Simulation summary

Calculations on HfSn (space group P213) with r²SCAN yield a Re ε_r at 633 nm wavelength of 2.0 and an imaginary part of the relative permittivity at 633 nm of 15.
With r²SCAN, we obtain for intermetallic Y2PtZn (space group Fm-3m) a Re ε_r at 633 nm wavelength of -3.7 and an imaginary part of the relative permittivity at 633 nm of 7.1.